crystal & symmetry & system & functional & remark & result \\
\hline
vacancy-compensated P21/c ZrO$_{2}$ with 6.25 cation% Y and 1.56% of the O sites empty (dopants filling adjacent cation layers in sequence, layer normal along c of the polar phase) & - & variable-cell relaxation to zero stress, Zr$_{30}$Y$_{2}$O$_{63}$ supercell & HSE06 on r²SCAN+rVV10 geometries & not checked against measurements & energy referenced to the polar Pca21 structure -54.9 meV per formula unit \\
W2NiP3 & C2/m & r2SCAN structure, axes b < c < a & HSE06 + Boltzmann transport with a constant mean free path & not checked against measurements & Δρ$_{⊥}$/ρ$_{0}$ (orbital, averaged over three axes, Bλ = 100 T·nm) 2.4 %; Δρ$_{⊥}$/ρ$_{0}$ (orbital, averaged over three axes, Bλ = 1000 T·nm) 71 %; longitudinal Lorentz-force magnetoresistance Δρ/ρ$_{0}$ (three-axis mean, B × mean free path = 100 T nm) 1.5 %; longitudinal Lorentz-force magnetoresistance Δρ/ρ$_{0}$ (three-axis mean, B × mean free path = 1000 T nm) 35 % \\
the reaction SiCl3OH* → SiCl2OH* + Cl* on Si-terminated tetragonal MoSi2(112) & - & - & rev-vdW-DF2 & not checked against measurements & reaction energy E$_{rxn}$, non-interacting separate adsorbates -1.21 eV \\
gaseous InMe2(NHMe)⁻ & - & doublet, anion of: dimethyl(methylamido)indium & ωB97X-D3(BJ) & - & zero-point energy 3.312 eV \\
Ta(CH$_{3}$O)(NH$_{3}$)* isomerization to Ta(CH$_{3}$OH)(NH$_{2}$)* on ε-TaN(10-11) (N termination) & - & - & optB88-vdW//rev-vdW-DF2 & the same calculation in rev-vdW-DF2 missed its lab check & E$_{a}$ from the adsorbed reactant 1.21 eV \\
diamond-cubic Ge & #227 & N substitutional, q = 0, S = 1/2, nearly C_3v, lattice parameters fixed at experimental values & PBEsol on HSE06 geometries & probably depends on the cell's size; sensitive to the k-mesh & sum of Ge atomic spin populations 0.93 electrons; sum of N atomic spin populations 0.07 electrons \\
Si$_{0.5}$Ge$_{0.5}$(001)-(2×1), clean surface & - & reaction SiH2Cl2(g) → SiHCl2* + H* (dissociative adsorption) at the two atoms of one dimer (bare Si and bare Si), surface cell area 2.46 nm² & RPBE//r²SCAN+rVV10 & not checked against measurements; one random arrangement of the alloy & pre-reaction adsorption energy, negative when bound 0.12 eV; reaction energy relative to the separated reactants -1.56 eV \\
C2H4 adsorbed on hydroxylated hexagonal La2O3(0001), with 10.0 OH per nm² & - & coverage 0.83 per nm², intact & r²SCAN+rVV10 & not checked against measurements; one of several forms of this termination; the surface is metastable, as it has a lower form & adsorption energy E$_{ads}$ (negative = exothermic) -0.36 eV \\
gas-phase reaction SiCl3(OMe) → SiHCl3 + HCHO & - & - & transition-state theory on PBE0-D3(BJ) & not checked against measurements & common logarithm of the unimolecular rate coefficient in the high-pressure limit (s⁻¹), 200 °C -23.7; common logarithm of the unimolecular rate coefficient in the high-pressure limit (s⁻¹), 300 °C -17.3; common logarithm of the unimolecular rate coefficient in the high-pressure limit (s⁻¹), 400 °C -12.8 \\
a regular Al-O bond near the interface of Al2O3 on GaN(0001) & - & 1.6 Å into the amorphous Al2O3 from interface 1, the Ga face, (0001), of GaN against Al2O3, total charge 0, reaction: among the atoms of Al-O + HF, a step that breaks O-Al, Al-O and O-Al and forms Ga-O, O-Al, O-Al, O-Al, Al-O and Al-F & RPBE & one path at one site in one model; not checked against measurements & formation energy of the initial state from the neutral site and gas-phase HF 1.30 eV; formation energy of the final state from the neutral site and gas-phase HF 1.15 eV \\
wurtzite GaN & P63mc & interstitial F next to interstitial F, charge -1, spin 1/2, about Cs symmetry, nucleus: F with 1 Ga at 1.92 Å, part of the defect, 2.28 Å from the atom with the most spin, mean of 2 alike & PBEsol on HSE06 geometries & in a test radical the isotropic part was over 25% off the all-electron value & isotropic ¹⁹F hyperfine coupling constant 112 MHz; ¹⁹F axial hyperfine parameter (A∥ − a$_{iso}$)/2 82.9 MHz \\
aqueous [Si(H2SiO4)(OH)3]⁻ & - & tetrahedral, singlet, ligand bound by 1 O, protonated at O ×2; ligand, in any protonation state: silicate & ωB97M-V/SMD//B3LYP-D4 with no outer waters & - & IAO charge on Si 1.95 e; IAO charge on the H$_{2}$SiO$_{4}$ ligand -1.38 e; mean IAO fragment charge per hydroxido ligand -0.52 e; q$_{IAO}$(most positive H) 0.424 e \\